Computed values

formula & space group & system & method & remark & result \\
\hline
o-HfO$_{2}$ & #29 & interstitial aluminum, with the pure elements as reservoirs & HSE & a lower state may be missing; not checked against measurements & formation energy for E$_{F}$ in the middle of the band gap 0.52 eV; stable charge state q at midgap E$_{F}$ 3 e; defect formation energy ΔH$_{D}$,q (q = +3, E$_{F}$ = E$_{V}$) -8.59 eV; defect formation energy ΔH$_{D}$,q (q = +1, E$_{F}$ = E$_{V}$) 0.57 eV; defect formation energy ΔH$_{D}$,q (q = -1, E$_{F}$ = E$_{V}$) 10.69 eV \\
(0001) surface of 4H-SiC with every top-layer Si atom terminated by a single OH & - & N atom (in C6H18HfN3; bonded to 2 C and Hf; accepting an H bond from O; one of 3 alike) of the adsorbed product of the step O-H* + Hf(NMe2)4 → O-Hf(NMe2)3* + HNMe2, coverage 1.02 per nm² & r2SCAN ΔSCF on r2SCAN+rVV10 geometries & its lab check passed, but had no case like this; an idealized termination; the product may have lower forms & N 1s core ionization energy (relative to the vacuum level of the surface with no adsorbate, calibrated using one experimental peak) 402.28 eV \\
scission of surface-bound CH$_{3}$C into surface-bound CH$_{3}$ and a carbon adatom on Ru(10$\bar{1}$1) & - & - & harmonic transition-state theory on rev-vdW-DF2 & this method missed its lab check on barriers & lg(k$_{fwd}$/s⁻¹) at 200 °C -0.3; lg(k$_{fwd}$/s⁻¹) at 300 °C 2.0; lg(k$_{fwd}$/s⁻¹) at 400 °C 3.7; base-10 logarithm of the per-site reverse rate constant in s⁻¹ at 300 °C and unit coverages 0.5 \\
amorphous In-Ga-O with In:Ga = 2:1 & - & O atom (bonded to 4 In; 3.25 Å from the defect) at interstitial H (charge -1; as a hydroxyl; nearest metals In at 2.4 Å, In at 2.6 Å, In at 2.7 Å, In at 2.8 Å and Ga at 3.1 Å) & r²SCAN & such values missed their lab check; a learned potential made the glass; metals trap two of the electrons, and in HSE06 such forms are almost never as stable as charge +1 & ¹⁷O quadrupole coupling C_Q (eQV_zz/h) -2.27 MHz; η$_{Q}$ 0.22 \\
the reaction Al(CH3)2Br* → Al(CH3)Br* + CH3* on Mo(111) & - & - & rev-vdW-DF2 & this method puts whole depositions too far uphill & reaction energy relative to isolated adsorbed species, without coadsorbate interactions 0.05 eV \\
ZrO$_{2}$ with the monoclinic P21/c crystal structure & - & clamped to the polar phase's (111) plane at -3% biaxial strain, in its own lowest orientation & r2SCAN+rVV10 & - & volume per cation site 34.14 Å3; σ$_{in}$-plane, mean (+ tensile, − compressive) -7.6 GPa \\
the gas-phase dissociative ionization e⁻ + HfCp2(OMe) → HfCp2⁺ + OCH3 + 2 e⁻ & - & - & ωB97M-V//ωB97X-D3(BJ) & not checked against measurements & thermodynamic energy threshold E$_{thr}$ at 0 K 10.29 eV \\
Aurivillius-phase SrBi2Ta2O9 & Cmc21 & Sb on Sr's site, with the pure elements as reservoirs & rev-vdW-DF2 with HSE06 band edges & not checked against measurements & formation energy for E$_{F}$ in the middle of the band gap 4.54 eV; stable charge state q at midgap E$_{F}$ 1 e \\
WO3 & P21/c & Sb on W's site & DD-RSH-CAM & this charge state isn't settled & nearest-neighbour Sb–O distance, charge state -2 1.87 Å; Sb off-site displacement, q = -2 0.13 Å \\
interstitial F in a non-crystalline In-Ga-Zn mixed oxide (In:Ga:Zn = 1:4:1 by moles of metal) & - & at a site where it rests at charge -1 as a fluoride ion, with F bonded to Ga at 1.96 Å, Ga at 2.11 Å, Fermi level at the conduction band minimum, against ½F2 & HISS & a learned potential made the glass; not checked against measurements; one site in one model & formation energy in charge state -1 -3.70 eV \\
gaseous O2CH & - & name: the neutral radical of the formato ligand & ωB97M-V//ωB97X-D3(BJ) & - & O(2p) character of the attached electron's orbital at the anion's equilibrium geometry 84 %; H(1s) character of the attached electron's orbital at the anion's equilibrium geometry 13 %; r$_{rms}$ (added-electron orbital, anion at its optimized geometry) 1.3 Å \\
isolated W atom on substrate-free single-layer h-BN with a 21.8° misorientation tilt boundary of pentagons and heptagons having homonuclear N-N bonds & - & - & RPBE on r2SCAN+rVV10 geometries & the same calculation in r2SCAN+rVV10 missed its lab check; the highest hop lies on one face, not in the crossing & transition-state energy relative to the isolated atom, for passage through the sheet 0.68 eV; energy at the top of the pass-through path measured from the adatom state on the pristine monolayer 0.56 eV \\
α-cristobalite SiO2(101) with 4.9 Si-CH3 per nm² & - & etch step (*O)3Si(CH3) + H2O(g) → (*O)2Si(CH3)(OH) + *OH (H2O breaking the Si-O back bond), 1.63 nm² cell & transition-state theory on r2SCAN+rVV10 & this method missed its lab check on barriers; a lower path may exist & log₁₀ of the barrier-crossing rate (s⁻¹ per free site) from the gas phase at 25 °C and 1 Torr -22.7; log₁₀ of the barrier-crossing rate (s⁻¹ per free site) from the gas phase at 250 °C and 1 Torr -12.2; log₁₀ of the barrier-crossing rate (s⁻¹ per free site) from the gas phase at 600 °C and 1 Torr -6.6; log10 of the forward rate constant (s⁻¹) at 25 °C, starting from the adsorbed reactant -18.5; log10 of the forward rate constant (s⁻¹) at 250 °C, starting from the adsorbed reactant -5.6; log10 of the forward rate constant (s⁻¹) at 600 °C, starting from the adsorbed reactant 1.2 \\
beta-Si$_{3}$N$_{4}$ & #176 & oxygen-on-nitrogen substitution, charge -2, spin 1/2, on the N site with 3 Si at a mean 1.74 Å, about C1 symmetry, nucleus: N with 3 Si at 1.73 to 1.78 Å, 1.78 Å from the atom with the most spin & DD-PBE0 on HSE06 geometries & this charge is never the stable one & isotropic hyperfine parameter A$_{iso}$ of ¹⁴N 42.3 MHz; axial part b of the ¹⁴N hyperfine interaction (A∥ = a$_{iso}$ + 2b) 2.06 MHz; ¹⁴N quadrupole coupling constant e²qQ/h -2.16 MHz; N↑ − N↓ in the atom's Voronoi cell 0.060 electrons \\
Pca2₁ HfO$_{2}$ with 6.25% Sc on cation sites and 3.12% F on anion sites & - & stress-free, one quasi-random Hf30Sc2O62F2 cell, lowest unconstrained path found for polarization reversal in 32 formula units & GGA-PBEsol & not checked against measurements & polarisation switching barrier 50.7 meV per formula unit \\
hexagonal La$_{2}$O$_{3}$ & - & carbon-on-oxygen substitution, in its lowest form at each charge & DD-r2SCAN & the supercell may bias an open shell's anisotropy; not checked against measurements & lowest principal value of the force dipole tensor at defect charge q = -1, Fermi level at the top of the valence band (positive when it dilates the crystal) 6.8 eV; middle of the three eigenvalues of the elastic dipole P, charge state q = -1, Fermi level pinned at the VBM, P > 0 for expansion 7.0 eV; largest elastic dipole eigenvalue at charge -1, Fermi energy at the valence-band maximum (positive if the lattice expands) 7.0 eV \\
reduced-density amorphous InGaZnO$_{4}$ (ρ = 5.24 g cm⁻³) & - & O atom (bonded to 1 In, 1 Ga and 1 Zn; 2.52 Å from the defect) at interstitial H (charge -1; as H on metal; nearest metals Ga at 1.6 Å, Ga at 1.8 Å, Ga at 2.6 Å, Zn at 2.7 Å and Zn at 3.4 Å) & LAK on r2SCAN geometries & such values missed their lab check; a learned potential made the glass; usually not the lowest form at this charge & ¹⁷O quadrupole coupling C_Q (eQV_zz/h) 4.23 MHz \\
bare Rh(111) & - & Mo atom (in ClMoO2; bonded to 2 O and Cl, and to Rh of the surface) of the adsorbed product of the step MoO2Cl2 → MoO2Cl* + Cl*, coverage 1.01 per nm² & r2SCAN+rVV10 & the product may have lower forms & length of the Mo–O bond 1.76 Å; length of the Mo–Cl bond 2.26 Å; adsorbate–surface Mo–Rh bond length 2.43 Å; vertical distance above the highest heavy atom of the adsorbate-free surface 2.1 Å \\
the gas-phase reaction Zr(CH2Ph)Cl3 → ZrCl3 + CH2Ph & - & - & PBE0-D3(BJ) & not checked against measurements & enthalpy of bond dissociation at 298 K 254.8 kJ mol⁻¹; reaction entropy at 298 K and 1 bar 176 J/(mol K) \\
gas-phase reaction Ru(PhEt)(chd) → Ru(PhEt) + chd & - & PhEt: ethylbenzene, chd: 1,3-cyclohexadiene & optB88-vdW//PBE0-D3(BJ) & not checked against measurements & reaction enthalpy Δ$_{r}$H at T = 298 K 359.3 kJ mol⁻¹ \\
Ni$_{2}$Si & #62 & isolated [010] nanowire with a diameter of 0.57 nm, made, 9 atoms per repeat, as Ni6Si3, 300 K, current along the wire & r²SCAN & not checked against measurements; another spin state competes & ballistic conductance at -0.2 eV relative to the Fermi level 2.47 G₀; ballistic conductance at -0.1 eV relative to the Fermi level 3.03 G₀; ballistic conductance at +0.1 eV relative to the Fermi level 1.40 G₀; ballistic conductance at +0.2 eV relative to the Fermi level 3.44 G₀ \\
La$_{7}$Pt$_{3}$ & #186 & r2SCAN structure & PBEsol + Boltzmann transport with a constant mean free path & the same calculation in r2SCAN missed its lab check; the mean Hall coefficient's sign depends on the scattering that is assumed & ordinary Hall coefficient R$_{0}$ at 295 K in a weak field parallel to a (negative for electron-like carriers) 3.93 ×10⁻¹⁰ m³/C; ordinary Hall coefficient R$_{0}$ in the low-field limit (T = 295 K, H ∥ c, negative for electrons) -12.6 ×10⁻¹⁰ m³/C; low-field ordinary Hall constant at 295 K, averaged over field directions (positive if hole-like) -1.57 ×10⁻¹⁰ m³/C \\
gas-phase reaction SiCl2 → SiCl + Cl & - & - & CCSD(T)//PBE0-D3(BJ) & - & enthalpy of bond dissociation at 298 K 425.9 kJ mol⁻¹ \\
monoclinic HfO2(010) between TiN(001) electrodes with 3.7 more O per nm² & - & added F atom (bonded to 2 Hf at 2.02 to 2.10 Å with an angle of 108°; 2.6 Å into the monoclinic HfO2(010) from the electrode's outer plane) at interstitial F (2.6 Å into the monoclinic HfO2(010) from the electrode's outer plane) in a stack & LAK ΔSCF on r2SCAN geometries & atoms' shifts narrowly missed their lab check; one small model of the interface; includes a wider rearrangement of the stack; the oxide's binding energies are probably too high & F 1s BE (vs. E$_{F}$, calibrated to one measured line) 685.17 eV \\